With DFT (r2SCAN), we obtain for a (010)-oriented surface of Mg40Zn7GeN32 (Imm2) an ionization potential of 3.3 eV. With RPBE, we obtain for the (010) surface of ScInSn (Cmcm) an adsorption energy of O by RPBE of -1.52 eV, an adsorption energy of CO by RPBE of -1.04 eV and an adsorption energy of O less that of CO by RPBE of -0.48 eV. With the study of adsorption in HSE06 (starting from r²SCAN's structures), we obtain for a (110)-oriented surface of chalcopyrite BeSiAs2 (I-42d) an adsorption energy of O by HSE06 of 0.07 eV, an adsorption energy of S by HSE06 of -0.18 eV and an adsorption energy of O less that of S by HSE06 of 0.24 eV. Calculations on a (111)-oriented surface of TiCoPt2 (P4/mmm) with RPBE yield an adsorption energy of H by RPBE of -0.49 eV, an adsorption energy of S by RPBE of -1.91 eV and an adsorption energy of H less that of S by RPBE of 1.42 eV.